PET-OMat-S (machine-learned potential) gives VPtGe in P21/m (remark: without LO-TO splitting) a highest-frequency Γ mode without LO–TO splitting of 291 cm-1.
DFT (r2SCAN) gives tetragonal MgLu2Zn in P4/mmm (lattice parameters set to MgLa2Zn values) a room-temperature resistivity of 32.1 μΩ·cm.
DFT (PBEsol) gives orthorhombic VNi5 in Cmmm (remark: without LO-TO splitting) a highest-frequency Γ mode without LO–TO splitting of 289 cm-1.
optPBE-vdW predicts that Ba3Fe2S6 in I4/mmm (remark: not the ground state) has a formation energy per atom of -1.46 eV per atom.
DFT (PBEsol) predicts that rhombohedral Ru2NiCu in R-3m has a Debye characteristic temperature from elastic data of 464.8 K.
rVV10 predicts that trigonal Hf3TeSe5 in P31m has a calculated energy band gap of 0.30 eV.
DFT (r2SCAN) gives cubic Be4Se3O in P-43m (uniaxial strain ∥ [110]: +1%) a density ρ of 4.223 g/cm³, a mean NN distance of 1.947 Å, a minimum first-shell distance around Se of 2.214 Å, a longest Se–neighbour distance in the first coordination sphere of 2.226 Å and an average lateral strain of -0.200 %.
DFT (PBEsol) gives Zn3Mg in P63/mmc (on the lattice of Zn3Al) a room-temperature resistivity of 8.2 μΩ·cm.
DFT (PBEsol) predicts that MgZn4Se2Te3 in R3m (-1% uniaxial strain along [1-100]) has a wavenumber of the lowest-lying optical phonon at the Brillouin zone centre (negative if imaginary) of 25.63 cm-1.
DFT (r2SCAN) predicts that tetragonal La4Pd3O8 in I4/mmm (remark: without LO-TO splitting) has a highest-frequency Γ mode without LO–TO splitting of 591 cm-1.
DFT (r2SCAN) gives tetragonal Cu2InGaS4 in I-4 an average volume per atom of 19.9 Å³ per atom.
HSE12 gives cubic NbRh2 in Fd-3m (remark: without LO-TO splitting) a highest-frequency Γ mode without LO–TO splitting of 347 cm-1.
DFT (LDA) predicts that TiTaNbAl9 in Fmm2 has an average volume per atom of 15.3 Å³ per atom.
r2SCAN0 predicts that orthorhombic Sr2GeO4 in Ama2 (-2% (010) biaxial strain) has a calculated energy band gap of 6.00 eV.
DFT (r2SCAN) gives K2NiF4-type Ba2ZrO4 (sheared by +2.25% between the [110] and [001] axes) an E_strain of 1.221 meV/atom and a τ_shear of 1.022 GPa.
PET-OMAD-S+D3(BJ) (machine-learned potential) gives hexagonal PtS2 in P63mc (-0.8% (0001) biaxial strain) (remark: doubtful: it relaxed to a cell whose proportions differ from the given one's by over 8%) an E_strain of 1.416 meV/atom and an average in-plane normal stress (+ tensile, − compressive) of -1.658 GPa.